rVV10 gives Mn2CoGe (P4/mmm) (-1.5% (001) biaxial strain) a computed band gap of 0.00 eV.
OFR2 gives InHfTi2N4 (P2/m) (sheared by +4.5% between the [001] and [010] axes) a density of states within about 0.2 eV of the Fermi energy of 0.485 states/eV per atom.
DFT-PBEsol predicts that Sr3WS6 (C2/m) has a computed band gap of 0.27 eV.
DD-RSH-CAM gives LiMgFeO3 (Imm2) a maximum local spin moment of 4.369 μB.